{"formula": "first transition state in the aqueous cleavage of the B-N bond of B(OH)2-NHB(NH2)2 (a cluster model of boron nitride) by water (helped by H3PO4)", "case": "3 further explicit waters, etchant at 1 mol/L, associative path; at this point: B-O forms", "xc": "B3LYP-D4/C-PCM", "B-N distance (bond to the leaving group) [Å]": 1.556, "magnitude of the imaginary frequency [cm-1]": 174, "B-O distance (forming bond) [Å]": 2.095, "angle between the forming bond and the bond to the leaving group [degrees]": 91}
{"formula": "gaseous B(NMe2)(OH)2", "xc": "PBE0-D3(BJ)", "B-N distance (centre to ligand) [Å]": 1.414, "B-O distance (centre to ligand) [Å]": 1.376, "intrinsic atomic orbital charge on the central B [e]": 0.61, "Bader charge on the central B [e]": 2.34}
{"formula": "first transition state in the aqueous cleavage of the B-N bond of B(NH2)(OH)-NHB(NH2)2 (a cluster model of boron nitride) by acid hydrolysis with H3O⁺", "case": "3 further explicit waters, etchant at 1 mol/L, associative path; at this point: B-O forms", "xc": "B3LYP-D4/C-PCM", "B-N distance (bond to the leaving group) [Å]": 1.428, "magnitude of the imaginary frequency [cm-1]": 190, "B-O distance (forming bond) [Å]": 2.071, "angle between the forming bond and the bond to the leaving group [degrees]": 105}
{"formula": "first intermediate in the aqueous cleavage of the B-N bond of B(OH)2-NHSiH3 (a cluster model of SiBN) by F⁻", "case": "3 further explicit waters, etchant at 1 mol/L, associative path; at this point: adduct", "xc": "B3LYP-D4/C-PCM", "B-N distance (bond to the leaving group) [Å]": 1.524, "B-F distance (new bond) [Å]": 1.473, "angle between the new bond and the bond to the leaving group [degrees]": 112}
{"formula": "first transition state for B–N bond cleavage in B(OH)2-NHSiH3 (SiBN cluster model) by H3PO4 in water", "case": "3 further explicit waters, etchant at 1 mol/L, associative path; at this point: B-O forms", "xc": "B3LYP-D4/C-PCM", "B-N distance (bond to the leaving group) [Å]": 1.554, "magnitude of the imaginary frequency [cm-1]": 105, "B-O distance (forming bond) [Å]": 2.202, "angle between the forming bond and the bond to the leaving group [degrees]": 91}
{"formula": "second intermediate in the aqueous cleavage of the B-N bond of B(NH2)(OH)-NHB(NH2)2 (a cluster model of boron nitride) by acid hydrolysis with H3O⁺", "case": "3 further explicit waters, etchant at 1 mol/L, associative path; at this point: adduct", "xc": "B3LYP-D4/C-PCM", "B-N distance (bond to the leaving group) [Å]": 1.517}
{"formula": "third transition state in the aqueous cleavage of the B-N bond of B(OH)2-NHB(NH2)2 (a cluster model of boron nitride) by HF2⁻", "case": "3 further explicit waters, etchant at 1 mol/L, associative path; at this point: B-N breaks", "xc": "B3LYP-D4/C-PCM", "B-N distance (bond to the leaving group) [Å]": 2.300, "magnitude of the imaginary frequency [cm-1]": 167}
{"formula": "the gas-phase protolysis BBr3 + N2H4 → BBr2NHNH2 + HBr", "xc": "ωB97X-D3(BJ)", "B-N distance (new bond in the first product) [Å]": 1.38, "B-N Mayer bond order (new bond in the first product)": 1.58, "Hirshfeld charge on the B in the first product [e]": 0.12, "H-Br distance (new bond in the second product) [Å]": 1.42, "H-Br Mayer bond order (new bond in the second product)": 0.99}
{"formula": "second transition state in the aqueous cleavage of the B-N bond of B(OH)2-NHBH2 (a cluster model of boron nitride) by H3PO4", "case": "3 further explicit waters, etchant at 1 mol/L, associative path; at this point: H transfer", "xc": "B3LYP-D4/C-PCM", "B-N distance (bond to the leaving group) [Å]": 1.525, "magnitude of the imaginary frequency [cm-1]": 368}
{"formula": "gaseous B(NCO)3", "case": "name: tris(isocyanato)borane", "xc": "ωB97X-D3(BJ)", "B-N distance (center to ligand) [Å]": 1.432, "N-B-N angle [degrees]": 120}
{"formula": "first transition state in the aqueous cleavage of the B-N bond of B(NH2)(OH)-NHB(NH2)2 (a cluster model of boron nitride) by HF with H3O⁺", "case": "3 further explicit waters, etchant at 1 mol/L, its parts already together, associative path; at this point: B-F forms", "xc": "B3LYP-D4/C-PCM", "B-N distance (bond to the leaving group) [Å]": 1.429, "magnitude of the imaginary frequency [cm-1]": 140, "B-F distance (forming bond) [Å]": 2.196, "angle between the forming bond and the bond to the leaving group [degrees]": 101}
{"formula": "gaseous B(NH2)", "case": "name: amidoboron", "xc": "ωB97X-D3(BJ)", "B-N distance [Å]": 1.376}
{"formula": "second transition state in the aqueous cleavage of the B-N bond of B(OH)2-NHBH2 (a cluster model of boron nitride) by acid hydrolysis with H3O⁺", "case": "3 further explicit waters, etchant at 1 mol/L, associative path; at this point: H transfer", "xc": "B3LYP-D4/C-PCM", "B-N distance (bond to the leaving group) [Å]": 1.564, "magnitude of the imaginary frequency [cm-1]": 1006}
{"formula": "third transition state in the aqueous cleavage of the B-N bond of B(OH)2-NHB(NH2)2 (a cluster model of boron nitride) by H3PO4", "case": "3 further explicit waters, etchant at 1 mol/L, associative path; at this point: B-N breaks", "xc": "B3LYP-D4/C-PCM", "B-N distance (bond to the leaving group) [Å]": 2.004, "magnitude of the imaginary frequency [cm-1]": 254}
{"formula": "aqueous B(OH)2-NHB(NH2)2", "case": "before any attack on the bond shown by the dash", "xc": "B3LYP-D4/C-PCM", "B-N distance (bond to the leaving group) [Å]": 1.423}
{"formula": "transition state of the gas-phase ligand exchange Ru(Me-amd)2(CO)2 + BH3 → RuH(Me-amd)(CO)2 + BH2N(C(CH3)(NCH3))(CH3)", "case": "singlet path, step 2 of 2; Me-amd: N,N'-dimethylacetamidinate", "xc": "ωB97X-D3(BJ)", "B-N distance (bond that the reaction forms) [Å]": 1.53, "B-N Mayer bond order (bond that the reaction forms)": 1.17}